First-principles data

DD-PBE0 predicts that an O vacancy holding one H in amorphous In-Ga-Zn oxide (In:Ga:Zn = 2:3:1) (mean over sites) (remark: a learned potential made the glass; not checked against measurements; in r2SCAN it would probably ionise first at some sites) has a minimum barrier for a single hop converting M–H to hydroxyl, q = +1 of 1.35 eV and a lowest elementary-step migration energy of metal-bound H to another metal, charge +1 of 1.27 eV.

RPBE on r2SCAN+rVV10 geometries predicts that Bi/1H-WS2 monolayer with one upper-face S monovacancy (one Bi atom, no substrate) (remark: not checked against measurements) has a through-sheet diffusion barrier from above, starting at the landing site of 9.36 eV and a crossing barrier from the lower face to the upper face, with the landed adatom as initial state of 7.56 eV.

r²SCAN predicts that a Zn atom (bonded to 5 O; 2.25 Å from the defect) at interstitial H (charge +1; as a hydroxyl; nearest metals Zn at 2.2 Å, Ga at 2.3 Å, In at 2.4 Å, In at 2.6 Å and Zn at 2.7 Å) in InGaZnO4 in the amorphous phase (remark: such values missed their lab check; a learned potential made the glass; the sign means little, as η is near 1) has a ⁶⁷Zn C_Q of 21.4 MHz and a quadrupolar asymmetry parameter ηQ of 0.93.

RPBE ΔSCF on r2SCAN+rVV10 geometries gives a surface Ti atom (bonded to 3 O, and to 2 O of the adsorbate; 0.9 Å above the adsorbate-free surface's top heavy atom; one of 2 alike) beside intact adsorbed RuO4 on TiN(111), with a full layer of O in the places of the next N, and H on one O in three (coverage 1.08 per nm²) (remark: its lab check passed, but had no case like this; an idealized termination; partly dissociated, with a bond stretched by over 18%; its calibration, in a metal, may not carry over; a bond of the surface opens) a Ti 2p3/2 BE (vs. EF, one-point calibration to experiment) of 455.71 eV.

scalar-relativistic r2SCAN gives an isolated Pd⁰–Xe⁰ atom pair (lowest-energy electronic state found) a HOMO eigenvalue at an interatomic distance of 0.8 Å of -2.39 eV, a HOMO eigenvalue at an interatomic distance of 0.9 Å of -2.02 eV, a HOMO eigenvalue at an interatomic distance of 1 Å of -3.83 eV, a HOMO eigenvalue at an interatomic distance of 1.1 Å of -5.04 eV, a HOMO eigenvalue at an interatomic distance of 1.2 Å of -5.88 eV and a HOMO eigenvalue at an interatomic distance of 1.3 Å of -6.52 eV.

RPBE//r2SCAN+rVV10 predicts that the reaction Zr* + 4 F* + HI(g) → Zr vacancy + ZrF3I(g) + HF(g) at a top Zr atom (originally bonded to already come out onto the surface, 6.4 Å from its site, and has 6 F) on fluorinated monoclinic ZrO2(-111), with 18.0 F per nm² (in a rebuilt form of the surface, 1.33 nm² cell) (remark: r2SCAN+rVV10 missed its lab check on which materials etch; the surface has many rebuilt forms, and lower ones may exist; the surface is metastable, as it has a lower form) has an energy of the overall reaction per atom removed of 1.26 eV.

r²SCAN gives the asymmetric 35.4° grain boundary (1 -4 1)/(-11 -4 5) (Σ27) in fluorite AuAl2 a maximum interstitial hole radius, hole centre to nearest atom centre of 2.60 Å.

HSE06 on r2SCAN+rVV10 geometries predicts that t-Hf0.5Zr0.5O2 (space group P42/nmc) co-doped with 12.5% Y and 6.25% Ti on cation sites plus 3.12% compensating V_O per O site (fully relaxed, single Hf13Zr13Y4Ti2O62 SQS) (remark: not checked against measurements; the tetragonal cell is distorted, and is tetragonal only on average) has a calculated Eg (counting any defect levels) of 5.07 eV.

rev-vdW-DF2 with HSE06 band edges gives a substitutional Ca impurity at the W site in 2H-tungsten diselenide (space group P63/mmc) (using elemental reference phases for the atomic chemical potentials) (remark: not checked against measurements) a defect formation enthalpy with the Fermi energy at midgap of 1.15 eV and a favored charge state for the Fermi level at the gap center of -1 e.

PBEsol ΔSCF on r2SCAN+rVV10 geometries predicts that an F atom (bonded to Ti of the surface; one of 2 alike) of reacted F2 (split into 2 × F (on Ti)) on clean C54 TiSi2(001) surface (coverage 0.64 × 10¹⁴ cm⁻²) (remark: its lab check passed, but had no case like this; the thin slab distorts; the surface is metastable, as it has a lower form; other products may be lower) has a F 1s BE (vs. EF, one-point calibration to experiment) of 683.84 eV.

ωB97X-D3(BJ) predicts that gaseous Si(NiPr2)⁻ (triplet, anion of: (diisopropylamido)silicon) (remark: a ground state's spin is unsure; more diffuse functions might bind the anion more) has a distance between the silicon and nitrogen atoms of 1.813 Å.

PBEsol + Landauer transport predicts that the CsCl-type RuAl(110)–rock-salt TaN(111)–CsCl-type RuAl(110) trilayer with 7 atomic planes of Ta-terminated TaN (stack listed bottom to top, 8:12:8 surface unit cells, maximum strain 3%, twist between close-packed rows of successive crystals 7° then 7°) (remark: the same calculation in r2SCAN missed its lab check on sharp joins of pure metals; an idealized interface) has a specific resistance of 3.47 fΩ m², an average reflection probability R of 82.5 % and a Landauer G/A of 0.2379 ×10¹⁵ S/m².